compound; space group; case; theory; result
BaAuGa3 intermetallic; I4mm, no. 107; gold-197 Mössbauer spectra; DFT-r2SCAN; "Au quadrupole splitting -0.55 mm/s; gold electric field gradient (Vzz) -5.18 ×10²¹ V/m²; asymmetry parameter η of the Au EFG tensor 0.00"
Y2CoIrGa4 intermetallic; Amm2, no. 38; iridium-193 Mössbauer spectra; DFT-r2SCAN; "Ir quadrupole splitting -1.57 mm/s; iridium electric field gradient (Vzz) -9.03 ×10²¹ V/m²; asymmetry parameter η of the Ir EFG tensor 0.90"
nickel iridium antimonide Ni3IrSb8; P2/m, no. 10; iridium-193 Mössbauer spectra; DFT-r2SCAN; "Ir quadrupole splitting 1.45 mm/s; iridium electric field gradient (Vzz) 9.40 ×10²¹ V/m²; asymmetry parameter η of the Ir EFG tensor 0.15"
Li4GeIrO6; C2, no. 5; iridium-193 Mössbauer spectra; DFT-r2SCAN; "Ir quadrupole splitting -4.73 mm/s; iridium electric field gradient (Vzz) -30.3 ×10²¹ V/m²; asymmetry parameter η of the Ir EFG tensor 0.26"
ScIrAl5 intermetallic; P4/mmm, no. 123; iridium-193 Mössbauer spectra; DFT-r2SCAN; "Ir quadrupole splitting 1.26 mm/s; iridium electric field gradient (Vzz) 8.20 ×10²¹ V/m²; asymmetry parameter η of the Ir EFG tensor 0.00"
strontium ruthenium gold nitride Sr2RuAuN; P4/mmm, no. 123; gold-197 Mössbauer spectra; DFT-r2SCAN; "Au quadrupole splitting 0.62 mm/s; gold electric field gradient (Vzz) 5.89 ×10²¹ V/m²; asymmetry parameter η of the Au EFG tensor 0.00"
ZrAuSb2; Amm2; 197Au Mössbauer spectrum; DFT-r2SCAN; "Au quadrupole splitting -1.23 mm/s; gold electric field gradient (Vzz) -10.7 ×10²¹ V/m²; asymmetry parameter η of the Au EFG tensor 0.72"
Cs4Au2Te; I-42d; 197Au Mössbauer spectrum; DFT-r2SCAN; "Au quadrupole splitting 0.21 mm/s; gold electric field gradient (Vzz) 1.78 ×10²¹ V/m²; asymmetry parameter η of the Au EFG tensor 0.88"
VAu intermetallic; C2/m, no. 12; gold-197 Mössbauer spectra; DFT-r2SCAN; "Au quadrupole splitting 0.27 mm/s; gold electric field gradient (Vzz) 2.55 ×10²¹ V/m²; asymmetry parameter η of the Au EFG tensor 0.13"
Sc2Mg2Cu2AuZn; P-4m2, no. 115; gold-197 Mössbauer spectra; DFT-r2SCAN; "Au quadrupole splitting 0.08 mm/s; gold electric field gradient (Vzz) 0.75 ×10²¹ V/m²; asymmetry parameter η of the Au EFG tensor 0.00"
Ca2NiIrSn2 intermetallic; Ibam, no. 72; iridium-193 Mössbauer spectra; DFT-r2SCAN; "Ir quadrupole splitting -0.14 mm/s; iridium electric field gradient (Vzz) -0.93 ×10²¹ V/m²; asymmetry parameter η of the Ir EFG tensor 0.01"
Sc5Au intermetallic; C2/m, no. 12; gold-197 Mössbauer spectra; DFT-r2SCAN; "Au quadrupole splitting -1.58 mm/s; gold electric field gradient (Vzz) -13.8 ×10²¹ V/m²; asymmetry parameter η of the Au EFG tensor 0.69"
Cu2AuAl intermetallic; I4/mmm, no. 139; gold-197 Mössbauer spectra; DFT-r2SCAN; "Au quadrupole splitting -1.91 mm/s; gold electric field gradient (Vzz) -18.0 ×10²¹ V/m²; asymmetry parameter η of the Au EFG tensor 0.00"
FeRh3Ir intermetallic; P2_1/m, no. 11; iridium-193 Mössbauer spectra; DFT-r2SCAN; "Ir quadrupole splitting 0.60 mm/s; iridium electric field gradient (Vzz) 3.74 ×10²¹ V/m²; asymmetry parameter η of the Ir EFG tensor 0.52"
IrBr3; C2/m; 193Ir Mössbauer spectrum; r2SCAN+rVV10; "Ir quadrupole splitting 0.52 mm/s; iridium electric field gradient (Vzz) 3.40 ×10²¹ V/m²; asymmetry parameter η of the Ir EFG tensor 0.03"
gold scandium tin selenide AuScSnSe3; Pnma, no. 62; gold-197 Mössbauer spectra; r2SCAN+rVV10; "Au quadrupole splitting -3.57 mm/s; gold electric field gradient (Vzz) -33.5 ×10²¹ V/m²; asymmetry parameter η of the Au EFG tensor 0.15"
CrPd8Au2; C2/m; 197Au Mössbauer spectrum; DFT-r2SCAN; "Au quadrupole splitting -0.11 mm/s; gold electric field gradient (Vzz) -1.01 ×10²¹ V/m²; asymmetry parameter η of the Au EFG tensor 0.59"
K4AuBi intermetallic; C2/c, no. 15; gold-197 Mössbauer spectra; DFT-r2SCAN; "Au quadrupole splitting -2.49 mm/s; gold electric field gradient (Vzz) -23.4 ×10²¹ V/m²; asymmetry parameter η of the Au EFG tensor 0.11"
CoIrS4; P21/c; 193Ir Mössbauer spectrum; DFT-r2SCAN; "Ir quadrupole splitting -1.04 mm/s; iridium electric field gradient (Vzz) -6.48 ×10²¹ V/m²; asymmetry parameter η of the Ir EFG tensor 0.46"
La8Ir3AuTe4; R-3m; 193Ir Mössbauer spectrum; r2SCAN+rVV10; "Ir quadrupole splitting -1.00 mm/s; iridium electric field gradient (Vzz) -6.12 ×10²¹ V/m²; asymmetry parameter η of the Ir EFG tensor 0.58"
RhIrPt2; Pmm2; 193Ir Mössbauer spectrum; DFT-r2SCAN; "Ir quadrupole splitting 0.37 mm/s; iridium electric field gradient (Vzz) 2.40 ×10²¹ V/m²; asymmetry parameter η of the Ir EFG tensor 0.07"
Y2AuIn intermetallic; P4/mmm, no. 123; gold-197 Mössbauer spectra; DFT-r2SCAN; "Au quadrupole splitting 0.54 mm/s; gold electric field gradient (Vzz) 5.07 ×10²¹ V/m²; asymmetry parameter η of the Au EFG tensor 0.00"
IrSbSe; Pca2_1, no. 29; iridium-193 Mössbauer spectra; DFT-r2SCAN; "Ir quadrupole splitting -1.08 mm/s; iridium electric field gradient (Vzz) -6.95 ×10²¹ V/m²; asymmetry parameter η of the Ir EFG tensor 0.18"
gold aluminum sulfide AuAlS2; P2/c, no. 13; gold-197 Mössbauer spectra; DFT-r2SCAN; "Au quadrupole splitting -4.01 mm/s; gold electric field gradient (Vzz) -37.7 ×10²¹ V/m²; asymmetry parameter η of the Au EFG tensor 0.15"
titanium iridium germanide Ti6IrGe2; P-62m, no. 189; iridium-193 Mössbauer spectra; DFT-r2SCAN; "Ir quadrupole splitting 7.38 mm/s; iridium electric field gradient (Vzz) 47.9 ×10²¹ V/m²; asymmetry parameter η of the Ir EFG tensor 0.00"
Ti2IrPdCu2Al2; P-4m2, no. 115; iridium-193 Mössbauer spectra; DFT-r2SCAN; "Ir quadrupole splitting 0.34 mm/s; iridium electric field gradient (Vzz) 2.22 ×10²¹ V/m²; asymmetry parameter η of the Ir EFG tensor 0.00"
Y2RuIrIn intermetallic; Imm2, no. 44; iridium-193 Mössbauer spectra; DFT-r2SCAN; "Ir quadrupole splitting -2.29 mm/s; iridium electric field gradient (Vzz) -14.4 ×10²¹ V/m²; asymmetry parameter η of the Ir EFG tensor 0.44"
hafnium gold silicide Hf4AuSi4; C2/m, no. 12; gold-197 Mössbauer spectra; DFT-r2SCAN; "Au quadrupole splitting -1.21 mm/s; gold electric field gradient (Vzz) -10.2 ×10²¹ V/m²; asymmetry parameter η of the Au EFG tensor 0.88"
Hf2Fe3Ir intermetallic; R-3m, no. 166; iridium-193 Mössbauer spectra; DFT-r2SCAN; "Ir quadrupole splitting -3.16 mm/s; iridium electric field gradient (Vzz) -20.5 ×10²¹ V/m²; asymmetry parameter η of the Ir EFG tensor 0.00"
calcium iridium silicide CaIr4Si2; P4_2/mnm, no. 136; iridium-193 Mössbauer spectra; DFT-r2SCAN; "Ir quadrupole splitting -2.45 mm/s; iridium electric field gradient (Vzz) -15.9 ×10²¹ V/m²; asymmetry parameter η of the Ir EFG tensor 0.13"
MgMnAu2; P4/mmm; 197Au Mössbauer spectrum; DFT-r2SCAN; Au quadrupole splitting -0.02 mm/s
LaTaIr2Al; I-4m2; 193Ir Mössbauer spectrum; DFT-r2SCAN; "Ir quadrupole splitting 3.97 mm/s; iridium electric field gradient (Vzz) 22.4 ×10²¹ V/m²; asymmetry parameter η of the Ir EFG tensor 0.98"